Task: estimate the vdW-DF2 result for Ti4Pt2In5 in P2/m (on the lattice of Hf4Pt2In5).
Answer: density of states within about 0.4 eV of the Fermi energy 0.913 states/eV per atom

Q: What does N12 give for TaCo₃ in R3̄m?
A: The density of states within about 0.4 eV of the Fermi energy is 1.120 states/eV per atom.

Q: What does LDA give for Co₈Mn₃FeGa₄ in Pm3̄m?
A: The density of states within about 0.4 eV of the Fermi energy is 0.684 states/eV per atom, the spin polarisation in the vicinity of the Fermi level is 42.01 % and the largest local spin magnetic moment μ_spin is 2.600 μB.

Task: estimate the r2SCAN result for TiNbCo4 in R3m (remark: doubtful).
Answer: density of states within about 0.4 eV of the Fermi energy 1.125 states/eV per atom, spin polarisation in the vicinity of the Fermi level -6.78 %, largest local spin magnetic moment μ_spin 1.527 μB and relative energy vs. F4̄3m ordering -13.33 meV/atom

Task: estimate the r2SCAN result for Ru5Rh in C2/m (+2.4% biaxial strain in the (001) plane).
Answer: density of states within about 0.4 eV of the Fermi energy 0.916 states/eV per atom and ⟨σ∥⟩ (tension positive) 13.04 GPa

Task: estimate the rVV10 result for ordered TiS₀.₅Te₀.₇₅Se₀.₇₅ in Pm (on the lattice of W4S2Te3Se3).
Answer: density of states within about 0.4 eV of the Fermi energy 0.794 states/eV per atom

Q: What does BEEF-vdW give for La12PdAuIn4 in P-62m (-2.25% biaxial strain in the (0001) plane, other dimensions held)?
A: The density of states within about 0.4 eV of the Fermi energy is 1.350 states/eV per atom, the energy difference ΔE with respect to the unstrained lattice is 9.653 meV/atom and the ⟨σ∥⟩ (tension positive) is -2.315 GPa.

Task: estimate the r2SCAN result for FePt₃Pd₁₂ in P4/mmm (at 5 GPa).
Answer: density of states within about 0.4 eV of the Fermi energy 1.145 states/eV per atom, spin polarisation in the vicinity of the Fermi level -22.79 % and largest local spin magnetic moment μ_spin 3.484 μB

Task: estimate the rMS-RPBEl result for URe₂ in P6₃/mmc (+3% uniaxial strain along [0001], other dimensions held).
Answer: density of states within about 0.4 eV of the Fermi energy 1.770 states/eV per atom

Task: estimate the PBEsol result for Ba₂Ru₃O₈ in C2/m.
Answer: density of states within about 0.4 eV of the Fermi energy 0.658 states/eV per atom

Q: What does HSE06 give for Ca₃Nb₂TiO₉ in P3̄m1?
A: The density of states within about 0.4 eV of the Fermi energy is 0.184 states/eV per atom.

Q: What does LDA give for ordered NbW₀.₅Mo₀.₅Se₄ in Pmm2 (+2.25% uniaxial strain along [100])?
A: The density of states within about 0.4 eV of the Fermi energy is 0.425 states/eV per atom.

Task: estimate the rMS-RPBEl result for NbAl₂Co in I4/mmm (spins alternating (110) planes).
Answer: density of states within about 0.4 eV of the Fermi energy 0.772 states/eV per atom and largest local spin magnetic moment μ_spin 1.614 μB

Task: estimate the vdW-DF3-opt1 result for HfZrB in P2₁/m (P21/m order with 54% unlike pairs).
Answer: density of states within about 0.4 eV of the Fermi energy 0.649 states/eV per atom

Task: estimate the r2SCAN result for HfNb₃O₈ in R3̄m (-1% biaxial strain in the (0001) plane).
Answer: density of states within about 0.4 eV of the Fermi energy 0.879 states/eV per atom

Task: estimate the v2-sregTM result for In₆AsSb₅ in Pmmm.
Answer: density of states within about 0.4 eV of the Fermi energy 0.510 states/eV per atom

Q: What does PBEsol give for monoclinic copper(II) oxide (remark: doubtful: it relaxed to a cell whose proportions differ from the given one's by over 8%)?
A: The density of states within about 0.4 eV of the Fermi energy is 0.568 states/eV per atom.

Q: What does r2SCAN give for Hf₄SnSe₆Te₄ in P3m1?
A: The density of states within about 0.4 eV of the Fermi energy is 0.153 states/eV per atom.

Q: What does r2SCAN give for MnFeAu₄Pd₃ in P1̄ (P-1 order with 100% unlike pairs)?
A: The density of states within about 0.4 eV of the Fermi energy is 0.480 states/eV per atom, the spin polarisation in the vicinity of the Fermi level is -39.07 %, the largest local spin magnetic moment μ_spin is 4.314 μB and the relative energy vs. Cm ordering is 0.180 meV/atom.

Q: What does r²SCAN+rVV10 give for BaSrCuO₂F₂ in Cmcm?
A: The density of states within about 0.4 eV of the Fermi energy is 0.113 states/eV per atom.

Task: estimate the SCAN+rVV10 result for HfGa₁₂ in Fm3̄m.
Answer: density of states within about 0.4 eV of the Fermi energy 0.375 states/eV per atom

Q: What does PBEsol give for Fe₃Mn₂Pt₄Ni₃ in P2/m (remark: not the ground state)?
A: The density of states within about 0.4 eV of the Fermi energy is 1.061 states/eV per atom, the spin polarisation in the vicinity of the Fermi level is -6.56 % and the largest local spin magnetic moment μ_spin is 3.053 μB.

Q: What does PBEsol give for Y₆As₂SbBi₃ in C2/m (at 1 GPa)?
A: The density of states within about 0.4 eV of the Fermi energy is 0.188 states/eV per atom.

Q: What does LAK give for TiTa₃Si₂C₆ in P3m1?
A: The density of states within about 0.4 eV of the Fermi energy is 0.223 states/eV per atom.

Q: What does r2SCAN give for Ag4Sn3Se8 in R-3m (-1.6% biaxial strain in the (11-20) plane)?
A: The density of states within about 0.4 eV of the Fermi energy is 0.255 states/eV per atom, the energy difference ΔE with respect to the unstrained lattice is 3.718 meV/atom and the ⟨σ∥⟩ (tension positive) is -1.479 GPa.

Q: What does HSE06 give for Ti₂Sb in Pnma?
A: The density of states within about 0.4 eV of the Fermi energy is 0.599 states/eV per atom.

Q: What does r2SCAN give for Pt₂Al in Pmma (-1.5% biaxial strain in the (001) plane)?
A: The density of states within about 0.4 eV of the Fermi energy is 0.221 states/eV per atom, the energy difference ΔE with respect to the unstrained lattice is 8.137 meV/atom and the ⟨σ∥⟩ (tension positive) is -6.015 GPa.

Q: What does r2SCAN give for Sr2TiRuO6 in I4/mmm?
A: The density of states within about 0.4 eV of the Fermi energy is 0.216 states/eV per atom, the spin polarisation in the vicinity of the Fermi level is -97.66 % and the largest local spin magnetic moment μ_spin is 1.248 μB.

Q: What does optB88-vdW give for ordered Sn₁.₂₅Si₀.₇₅Pb in P3m1 (at 1 GPa)?
A: The density of states within about 0.4 eV of the Fermi energy is 0.221 states/eV per atom.

Task: estimate the rVV10 result for Cr₂Ru₅Rh₅ in P4̄m2.
Answer: density of states within about 0.4 eV of the Fermi energy 1.193 states/eV per atom

Task: estimate the LDA result for Ta₅S₈ in C2/m (+0.8% biaxial strain in the (100) plane).
Answer: density of states within about 0.4 eV of the Fermi energy 0.378 states/eV per atom

Q: What does HSE06 give for PbSnO3 in Fd-3m (at 6 GPa)?
A: The density of states within about 0.4 eV of the Fermi energy is 0.329 states/eV per atom.